Calculated properties

crystal	case	functional	remark	result
Ni(CO)2(ads) → Ni(CO)(ads) + CO(ads) on Ni2Al3(10-11) with Al termination	-	harmonic transition-state theory on optB88-vdW//rev-vdW-DF2	the same calculation in rev-vdW-DF2 missed its lab check on barriers	decadic logarithm of the forward rate coefficient in s⁻¹ at 200 °C 4.4; decadic logarithm of the forward rate coefficient in s⁻¹ at 300 °C 5.9; decadic logarithm of the forward rate coefficient in s⁻¹ at 400 °C 6.9; base-10 logarithm of the per-site reverse rate constant in s⁻¹ at 300 °C and unit coverages 8.4
w-AlN	P_{N} center, spin-polarized, total moment 0 μB at charge state +2 and 1 μB at charge state +1, not the lowest-energy structure but a metastable one at charge state +2	DD-r2SCAN	a lower electronic state was found; one vibration describes it poorly; such values missed their lab check	Huang–Rhys factor in charge state +2, starting from the geometry of charge state +1 22; effective phonon energy ħΩ in charge state +2, along the +2/+1 configuration coordinate 47 meV; Huang–Rhys factor in charge state +1, starting from the geometry of charge state +2 58; effective phonon energy ħΩ in charge state +1, along the +2/+1 configuration coordinate 56 meV; emission linewidth at 0 K for electron capture by the +2 charge state 0.56 eV